According to ωB97X-D3(BJ), gaseous MnH2⁺ (quintet, rearranged, cation of: manganese dihydride) has a Mn Hirshfeld charge of 0.85 e, a Hirshfeld charge on each H atom of 0.08 e, a Hirshfeld spin density on Mn of 4.00 and a Hirshfeld spin population per H atom of 0.00.
At the a collision-limit estimate on r2SCAN-D4//PBE0-D3(BJ) level, the gas-phase reaction WH6 → WH5 + H (remark: not checked against measurements) shows a log10 of the upper limit to the high-pressure-limit rate constant (s⁻¹) at 200 °C of -12.1, a log10 of the upper limit to the high-pressure-limit rate constant (s⁻¹) at 300 °C of -6.9 and a log10 of the upper limit to the high-pressure-limit rate constant (s⁻¹) at 400 °C of -3.2.
At the PBEsol + Landauer transport level, Ru at the Σ11 (113)[11̄0] STGB in fcc Cu (Cu-site substitution, solute areal density 1.18 nm⁻²) (remark: the same calculation in r2SCAN missed its lab check on pure metals' clean boundaries; the solute hardly binds there; the solute's site lies off the boundary plane; may not be converged) shows a ΔγGB (specific resistance change from the clean GB) of 0.167 fΩ m², a specific resistance of 0.232 fΩ m², an electron reflection coefficient R (mean) of 20.8 % and a Landauer–Büttiker conductance per unit area of 0.8994 ×10¹⁵ S/m².
According to TASK, an interstitial H atom near the interface of a HfO₂ layer on Si(001) (Δz = 3.7 Å into Si from interface 1 (top (001) face, Si against HfO₂), 2 Si bonded in the +1 state, 1 Si in the -1 state) (remark: one site in one model; a metastable level in HSE06; its depth differs with its charge; the same calculation in HSE06 missed its lab check) has a 0/-1 CTL with respect to the VBM of Si of 0.72 eV.
At the rev-vdW-DF2 level, CH2OH adsorbed on Ru/Si-terminated CsCl-type RuSi(110) (remark: this method missed its lab check) shows a formation energy w.r.t. CH₄(g) + H₂O(g) + H₂(g) of 1.33 eV.
According to HISS, a S atom occupying an O lattice site next to the O vacancy (SO–VO) in α-quartz silicon dioxide (net spin moment: 0 μB for charge 0, 1 μB for charge -1) (remark: the same atoms are lower as another defect; this method missed its lab check) has a (0/-1) thermodynamic transition level above the valence band edge of 8.44 eV and a (0/-1) thermodynamic transition level below the conduction band edge of 0.53 eV.
According to r2SCAN, an O atom (bonded to 2 In and 1 Zn; to 3 In and 1 Zn without the defect; 2.67 Å from the defect) at an O vacancy holding one H (charge -1; as H on metal; the missing O was bonded to 3 In; nearest metals In at 2.0 Å, In at 2.0 Å, In at 2.2 Å, In at 3.3 Å and In at 3.8 Å) in a-In-Zn-O (cation ratio In:Zn = 2:1) (remark: such values missed their lab check; a learned potential made the glass; the structure isn't a minimum in HSE06; it may ionize in a larger cell; metals trap two of the electrons, and in HSE06 such forms are almost never as stable as charge +1; includes a lasting rearrangement of the glass) has a ¹⁷O quadrupole coupling constant (C_Q) of -2.91 MHz and a ηQ of 0.84.
At the PBE0-D3(BJ)//ωB97X-D3(BJ) level, the removal of one chlorine atom from an isolated ZrCl₄(OH₂) molecule to leave ZrCl₃(OH₂) (remark: not checked against measurements) shows a bond cleavage energy at 0 K of 4.71 eV.